When Ba2SnBiO6 (#225) is calculated with AM05 (remark: doubtful: it includes the strain energy of another functional's geometry), the formation energy is -1.93 eV/atom.

We ran DFT (r2SCAN) on Cr2Pt6B (#225) and found that its formation energy is -0.34 eV/atom.

We ran SevenNet-l3i5 (machine-learned potential) on Mn2VS4 (#12) and found that its formation energy is -0.68 eV/atom.

When K3RbCdP2 (#160) is calculated with PET-OMat-S (machine-learned potential), the formation energy is -0.35 eV/atom.

When Ag2GeS2Te (#36) is calculated with LAK (remark: doubtful: it includes the strain energy of another functional's geometry), the formation energy is -0.29 eV/atom.

When RuAsSe (#4) is calculated with DFT (LDA) (remark: doubtful: it includes the strain energy of another functional's geometry), the formation energy is -0.47 eV/atom.

When Ti5Ru4Al (#123) is calculated with PET-MAD-S 1.6 (machine-learned potential), the formation energy is -0.73 eV/atom.

When Ta2SnO6 (#12) is calculated with r2SCAN+rVV10, the formation energy is -2.67 eV/atom.

When Y4SnSbS2 (P2/m) is calculated with DFT (LDA), the formation energy is -1.66 eV/atom.

When Th2NSbO (I-4m2) is calculated with SCAN+rVV10 (remark: doubtful: it includes the strain energy of another functional's geometry), the formation energy is -2.45 eV/atom.

When TaNb2W3Al2 (C2) is calculated with SCAN (remark: doubtful: it includes the strain energy of another functional's geometry), the formation energy is -0.12 eV/atom.

We ran r2SCAN+SOC on TaV2W3 (#123) (remark: doubtful: it includes the strain energy of another functional's geometry) and found that its formation energy is -0.05 eV/atom.

We ran AM05 on KCdBiCl6 (#149) (remark: doubtful: it includes the strain energy of another functional's geometry) and found that its formation energy is -1.30 eV/atom.

We ran DFT (r2SCAN) on Ti4Hf2Ir4Co2AlGa3 (Fmm2) and found that its formation energy is -0.63 eV/atom.

When In4GaB3Sb8 (#156) is calculated with MS-B86bl (remark: doubtful: the cell isn't fully relaxed), the formation energy is 0.30 eV/atom.

We ran r2SCAN+SOC on CaIrPtSi2 (#129) and found that its formation energy is -1.02 eV/atom.

When GaSnTe (#166) is calculated with PET-OMat-S (machine-learned potential) (remark: doubtful: it includes the strain energy of another functional's geometry), the formation energy is -0.17 eV/atom.

When TiVGe (#129) is calculated with hybrid DFT (HSE06) (remark: doubtful: it includes the strain energy of another functional's geometry), the formation energy is -0.69 eV/atom.

We ran DFT-PBEsol on Na2MgIrO4 (#10) and found that its formation energy is -1.62 eV/atom.

When HfFeNiSi2 (#119) is calculated with DFT-PBEsol, the formation energy is -0.76 eV/atom.

We ran hybrid DFT (HSE06) on La3Zn2Al (#123) (remark: doubtful: it includes the strain energy of another functional's geometry) and found that its formation energy is -0.37 eV/atom.

We ran MS-PBEl on HfIrSn (Pnma) (remark: doubtful: it includes the strain energy of another functional's geometry) and found that its formation energy is -0.56 eV/atom.

We ran r2SCAN+rVV10 on Pt2Ni (#141) and found that its formation energy is -0.08 eV/atom.

We ran DFT (r2SCAN) on ZrIrAs (#44) and found that its formation energy is -1.02 eV/atom.

When Ca3Pd2Ag (P4/mmm) is calculated with optB86b-vdW (remark: doubtful: it includes the strain energy of another functional's geometry), the formation energy is -0.59 eV/atom.

We ran rev-vdW-DF2 on Cr3TeSe8 (#164) and found that its formation energy is -0.31 eV/atom.

We ran MACE-MPA-0 (machine-learned potential) on Ta2Ru3Al (#123) and found that its formation energy is -0.57 eV/atom.

When Sc2HfPd3Ge3 (#38) is calculated with vdW-DF3-opt2 (remark: doubtful: it includes the strain energy of another functional's geometry), the formation energy is -0.91 eV/atom.

When FeCo4Ga5 (P4/mmm) is calculated with DFT (r2SCAN) (remark: doubtful: it includes the strain energy of another functional's geometry), the formation energy is -0.13 eV/atom.

When MgCdHg8S8Se2 (#5) is calculated with optPBE-vdW, the formation energy is -0.34 eV/atom.

We ran DFT (r2SCAN) on Rb3ScF6 (Fm-3m) and found that its formation energy is -3.52 eV/atom.

We ran DFT-PBEsol on ZnGeSbAs (#24) and found that its formation energy is -0.02 eV/atom.